We ran PET-OMAD-S (machine-learned potential) on monoclinic SbSe2 (#12) (remark: doubtful: it includes the strain energy of another functional's geometry) and found that its formation energy is -0.2 eV/atom.
We ran DFT (PBEsol) on rhombohedral AlZnPSe (#160) and found that its formation energy is -0.6 eV/atom.
When orthorhombic Al2GaB2P4N (#44) is calculated with DFT (PBEsol), the formation energy is -0.3 eV/atom.
When tetragonal InNi2Cu2Lu (#115) is calculated with r2SCAN meta-GGA, the formation energy is -0.3 eV/atom.